r2SCAN+rVV10//rev-vdW-DF2 gives CO_ads on rhodium (211) (remark: the same calculation in rev-vdW-DF2 missed its lab check on binding energies; the slab's lower magnetic state isn't used) a harmonic free energy of adsorption at 10 Pa (200 °C) of -1.22 eV, a harmonic free energy of adsorption at 10 Pa (300 °C) of -0.99 eV and a harmonic free energy of adsorption at 10 Pa (400 °C) of -0.76 eV. r2SCAN+rVV10//rev-vdW-DF2 predicts that NO_ads on tungsten (110) (remark: the same calculation in rev-vdW-DF2 missed its lab check on binding energies; some starts fell apart, so it may be short-lived) has a harmonic free energy of adsorption at 10 Pa (200 °C) of -2.70 eV, a harmonic free energy of adsorption at 10 Pa (300 °C) of -2.44 eV and a harmonic free energy of adsorption at 10 Pa (400 °C) of -2.18 eV. r2SCAN+rVV10//rev-vdW-DF2 predicts that SiI3OCH(CH3)2 adsorbed on Si-terminated C49-TiSi2(021) (axes a < c < b) (remark: the same calculation in rev-vdW-DF2 missed its lab check on binding energies) has a harmonic free energy of adsorption at 10 Pa (200 °C) of 0.72 eV, a harmonic free energy of adsorption at 10 Pa (300 °C) of 1.00 eV and a harmonic free energy of adsorption at 10 Pa (400 °C) of 1.28 eV. RPBE//rev-vdW-DF2 predicts that the Al(N(CH3)2)Cl2 adspecies on (110)-oriented, aluminum-terminated gamma TiAl (remark: the same calculation in rev-vdW-DF2 missed its lab check on binding energies) has a harmonic free energy of adsorption at 10 Pa (200 °C) of 0.10 eV, a harmonic free energy of adsorption at 10 Pa (300 °C) of 0.38 eV and a harmonic free energy of adsorption at 10 Pa (400 °C) of 0.66 eV. r2SCAN+rVV10//rev-vdW-DF2 gives CH3NC(CH3)NCH2 on δ-Ni2Si(100), Ni-terminated, in the b < a < c axis setting (remark: the same calculation in rev-vdW-DF2 missed its lab check on binding energies) a harmonic free energy of adsorption at 10 Pa (200 °C) of -1.64 eV, a harmonic free energy of adsorption at 10 Pa (300 °C) of -1.34 eV and a harmonic free energy of adsorption at 10 Pa (400 °C) of -1.05 eV. RPBE//rev-vdW-DF2 predicts that AlCl3/NiAl(110) with mixed Al/Ni termination (remark: the same calculation in rev-vdW-DF2 missed its lab check on binding energies) has a harmonic free energy of adsorption at 10 Pa (200 °C) of 0.46 eV, a harmonic free energy of adsorption at 10 Pa (300 °C) of 0.70 eV and a harmonic free energy of adsorption at 10 Pa (400 °C) of 0.95 eV. optB88-vdW//rev-vdW-DF2 gives atomic Cl adsorbed on Mo/Si-terminated tetragonal MoSi2(110) (remark: the same calculation in rev-vdW-DF2 missed its lab check on binding energies) a harmonic free energy of adsorption at 10 Pa (200 °C) of -2.75 eV, a harmonic free energy of adsorption at 10 Pa (300 °C) of -2.55 eV and a harmonic free energy of adsorption at 10 Pa (400 °C) of -2.36 eV. rev-vdW-DF2 predicts that Co(CO)3(NO)_ads on cobalt (0001) (remark: this method missed its lab check on binding energies; a ligand is bound by another atom than usual; some starts fell apart, so it may be short-lived) has a harmonic free energy of adsorption at 10 Pa (200 °C) of -1.41 eV, a harmonic free energy of adsorption at 10 Pa (300 °C) of -1.10 eV and a harmonic free energy of adsorption at 10 Pa (400 °C) of -0.79 eV. rev-vdW-DF2 predicts that SiH3I adsorbed on RhSi(011) (MnP type, b < a < c setting) with Si termination (remark: this method missed its lab check on binding energies; a pose with a barely broken bond is lower; some starts fell apart, so it may be short-lived) has a harmonic free energy of adsorption at 10 Pa (200 °C) of 0.43 eV, a harmonic free energy of adsorption at 10 Pa (300 °C) of 0.68 eV and a harmonic free energy of adsorption at 10 Pa (400 °C) of 0.94 eV. rev-vdW-DF2 predicts that Al(N(CH3)2)2Cp adsorbed on Al-terminated RuAl(100) (remark: this method missed its lab check on binding energies) has a harmonic free energy of adsorption at 10 Pa (200 °C) of -1.44 eV, a harmonic free energy of adsorption at 10 Pa (300 °C) of -1.08 eV and a harmonic free energy of adsorption at 10 Pa (400 °C) of -0.72 eV. optB88-vdW//rev-vdW-DF2 predicts that MoOBr4 on Si-terminated Mo3Si(110) (remark: the same calculation in rev-vdW-DF2 missed its lab check on binding energies) has a harmonic free energy of adsorption at 10 Pa (200 °C) of -2.36 eV, a harmonic free energy of adsorption at 10 Pa (300 °C) of -2.08 eV and a harmonic free energy of adsorption at 10 Pa (400 °C) of -1.79 eV. r2SCAN+rVV10//rev-vdW-DF2 gives SiH4(ads) on Si-terminated WSi2(112), tetragonal phase (remark: the same calculation in rev-vdW-DF2 missed its lab check on binding energies) a harmonic free energy of adsorption at 10 Pa (200 °C) of 0.69 eV, a harmonic free energy of adsorption at 10 Pa (300 °C) of 0.86 eV and a harmonic free energy of adsorption at 10 Pa (400 °C) of 1.04 eV. r2SCAN+rVV10//rev-vdW-DF2 gives AlCp adsorbed on Al/Sc-terminated Al3Sc(111) (remark: the same calculation in rev-vdW-DF2 missed its lab check on binding energies) a harmonic free energy of adsorption at 10 Pa (200 °C) of -0.91 eV, a harmonic free energy of adsorption at 10 Pa (300 °C) of -0.67 eV and a harmonic free energy of adsorption at 10 Pa (400 °C) of -0.44 eV. r2SCAN+rVV10//rev-vdW-DF2 gives CH3/TiN(100) with mixed N/Ti termination (remark: the same calculation in rev-vdW-DF2 missed its lab check on binding energies) a harmonic free energy of adsorption at 10 Pa (200 °C) of -0.71 eV, a harmonic free energy of adsorption at 10 Pa (300 °C) of -0.49 eV and a harmonic free energy of adsorption at 10 Pa (400 °C) of -0.27 eV. RPBE//rev-vdW-DF2 gives SiH3N(CH3)2_ads on molybdenum (111) (remark: the same calculation in rev-vdW-DF2 missed its lab check on binding energies; some starts fell apart, so it may be short-lived) a harmonic free energy of adsorption at 10 Pa (200 °C) of 0.15 eV, a harmonic free energy of adsorption at 10 Pa (300 °C) of 0.43 eV and a harmonic free energy of adsorption at 10 Pa (400 °C) of 0.71 eV. optB88-vdW//rev-vdW-DF2 predicts that AlI/CoAl(110) with mixed Al/Co termination (remark: the same calculation in rev-vdW-DF2 missed its lab check on binding energies) has a harmonic free energy of adsorption at 10 Pa (200 °C) of -1.76 eV, a harmonic free energy of adsorption at 10 Pa (300 °C) of -1.51 eV and a harmonic free energy of adsorption at 10 Pa (400 °C) of -1.27 eV. optB88-vdW//rev-vdW-DF2 gives Al(N(CH3)2)Cl2 adsorbed on Al/Ir-terminated IrAl(110) (remark: the same calculation in rev-vdW-DF2 missed its lab check on binding energies) a harmonic free energy of adsorption at 10 Pa (200 °C) of -1.17 eV, a harmonic free energy of adsorption at 10 Pa (300 °C) of -0.88 eV and a harmonic free energy of adsorption at 10 Pa (400 °C) of -0.59 eV. r2SCAN+rVV10//rev-vdW-DF2 predicts that AlI* on Al-terminated θ-CuAl2(001) (remark: the same calculation in rev-vdW-DF2 missed its lab check on binding energies) has a harmonic free energy of adsorption at 10 Pa (200 °C) of -1.01 eV, a harmonic free energy of adsorption at 10 Pa (300 °C) of -0.76 eV and a harmonic free energy of adsorption at 10 Pa (400 °C) of -0.52 eV. r2SCAN+rVV10//rev-vdW-DF2 gives ZrI3 adsorbed on Si-terminated ZrSi2(021) (axes c < a < b) (remark: the same calculation in rev-vdW-DF2 missed its lab check on binding energies) a harmonic free energy of adsorption at 10 Pa (200 °C) of -2.50 eV, a harmonic free energy of adsorption at 10 Pa (300 °C) of -2.21 eV and a harmonic free energy of adsorption at 10 Pa (400 °C) of -1.92 eV. RPBE//rev-vdW-DF2 gives O2/Ti5Si3(0001) with mixed Si/Ti termination (remark: the same calculation in rev-vdW-DF2 missed its lab check on binding energies; its magnetic state may differ from rev-vdW-DF2's; the program warned about an electronic state; some starts fell apart, so it may be short-lived) a harmonic free energy of adsorption at 10 Pa (200 °C) of -0.61 eV, a harmonic free energy of adsorption at 10 Pa (300 °C) of -0.37 eV and a harmonic free energy of adsorption at 10 Pa (400 °C) of -0.12 eV. optB88-vdW//rev-vdW-DF2 predicts that HF/CoSi(100) with mixed Co/Si termination (remark: the same calculation in rev-vdW-DF2 missed its lab check on binding energies) has a harmonic free energy of adsorption at 10 Pa (200 °C) of 0.68 eV, a harmonic free energy of adsorption at 10 Pa (300 °C) of 0.88 eV and a harmonic free energy of adsorption at 10 Pa (400 °C) of 1.06 eV. RPBE//rev-vdW-DF2 gives Ru(CO)4 on CsCl-structured RuSi(110), mixed Ru/Si termination (remark: the same calculation in rev-vdW-DF2 missed its lab check on binding energies) a harmonic free energy of adsorption at 10 Pa (200 °C) of -0.44 eV, a harmonic free energy of adsorption at 10 Pa (300 °C) of -0.15 eV and a harmonic free energy of adsorption at 10 Pa (400 °C) of 0.13 eV. rev-vdW-DF2 predicts that CO2 on Si-terminated CoSi2(111) (remark: this method missed its lab check on binding energies) has a harmonic free energy of adsorption at 10 Pa (200 °C) of 0.54 eV, a harmonic free energy of adsorption at 10 Pa (300 °C) of 0.80 eV and a harmonic free energy of adsorption at 10 Pa (400 °C) of 1.05 eV. r2SCAN+rVV10//rev-vdW-DF2 gives Al(CH3)3 adsorbed on Al-terminated Al3Ti(110) (remark: the same calculation in rev-vdW-DF2 missed its lab check on binding energies; some starts fell apart, so it may be short-lived) a harmonic free energy of adsorption at 10 Pa (200 °C) of 0.27 eV, a harmonic free energy of adsorption at 10 Pa (300 °C) of 0.55 eV and a harmonic free energy of adsorption at 10 Pa (400 °C) of 0.83 eV. RPBE//rev-vdW-DF2 predicts that NbCl3 on Si-terminated NbSi2(10-12) (remark: the same calculation in rev-vdW-DF2 missed its lab check on binding energies; the surface itself rearranges) has a harmonic free energy of adsorption at 10 Pa (200 °C) of -1.38 eV, a harmonic free energy of adsorption at 10 Pa (300 °C) of -1.08 eV and a harmonic free energy of adsorption at 10 Pa (400 °C) of -0.78 eV. r2SCAN+rVV10//rev-vdW-DF2 predicts that Al centre with 3 CH3CH(CH2)CH3 groups adsorbed at the Al/Rh-terminated (110) face of RhAl (remark: the same calculation in rev-vdW-DF2 missed its lab check on binding energies; some starts fell apart, so it may be short-lived) has a harmonic free energy of adsorption at 10 Pa (200 °C) of -0.64 eV, a harmonic free energy of adsorption at 10 Pa (300 °C) of -0.33 eV and a harmonic free energy of adsorption at 10 Pa (400 °C) of -0.02 eV. r2SCAN+rVV10//rev-vdW-DF2 gives CH3NC(CH3)NCH2 adsorbed on Ir(111) (remark: the same calculation in rev-vdW-DF2 missed its lab check on binding energies) a harmonic free energy of adsorption at 10 Pa (200 °C) of -2.23 eV, a harmonic free energy of adsorption at 10 Pa (300 °C) of -1.92 eV and a harmonic free energy of adsorption at 10 Pa (400 °C) of -1.61 eV. r2SCAN+rVV10//rev-vdW-DF2 gives CH4 adsorbed on Cu(111) (remark: the same calculation in rev-vdW-DF2 missed its lab check on binding energies) a harmonic free energy of adsorption at 10 Pa (200 °C) of 0.63 eV, a harmonic free energy of adsorption at 10 Pa (300 °C) of 0.78 eV and a harmonic free energy of adsorption at 10 Pa (400 °C) of 0.93 eV. RPBE//rev-vdW-DF2 predicts that CH3I adsorbed on N-terminated ε-TaN(10-11) (remark: the same calculation in rev-vdW-DF2 missed its lab check on binding energies) has a harmonic free energy of adsorption at 10 Pa (200 °C) of 0.36 eV, a harmonic free energy of adsorption at 10 Pa (300 °C) of 0.58 eV and a harmonic free energy of adsorption at 10 Pa (400 °C) of 0.80 eV. optB88-vdW//rev-vdW-DF2 gives Ru(Me-amd)2(CO)2 adsorbed on Ru(10-11) (Me-amd: N,N'-dimethylacetamidinate) (remark: the same calculation in rev-vdW-DF2 missed its lab check on binding energies; some starts fell apart, so it may be short-lived) a harmonic free energy of adsorption at 10 Pa (200 °C) of -3.22 eV, a harmonic free energy of adsorption at 10 Pa (300 °C) of -2.79 eV and a harmonic free energy of adsorption at 10 Pa (400 °C) of -2.36 eV. RPBE//rev-vdW-DF2 predicts that CH3CH(CH3)NCHCHNH/NiSi(111) with mixed Ni/Si termination (remark: the same calculation in rev-vdW-DF2 missed its lab check on binding energies; the surface itself rearranges) has a harmonic free energy of adsorption at 10 Pa (200 °C) of -0.29 eV, a harmonic free energy of adsorption at 10 Pa (300 °C) of 0.04 eV and a harmonic free energy of adsorption at 10 Pa (400 °C) of 0.37 eV. optB88-vdW//rev-vdW-DF2 predicts that Ni(PF3)4 on Si-terminated NiSi2(111) (remark: the same calculation in rev-vdW-DF2 missed its lab check on binding energies) has a harmonic free energy of adsorption at 10 Pa (200 °C) of 0.69 eV, a harmonic free energy of adsorption at 10 Pa (300 °C) of 0.97 eV and a harmonic free energy of adsorption at 10 Pa (400 °C) of 1.24 eV.